Simulation summary

[MACE-MPA-0 (machine-learned potential)] monoclinic CaMgZnN2 (space group P2/c, #13): Hill shear modulus = 69.47 GPa, Young's modulus E in the Hill approximation = 172.5 GPa, Poisson's ratio (Hill) = 0.241, longitudinal wave speed cL in a polycrystal = 7.091 km/s, transverse sound velocity vt of the polycrystalline aggregate = 4.140 km/s, Debye temperature ΘD from the average sound velocity = 582.5 K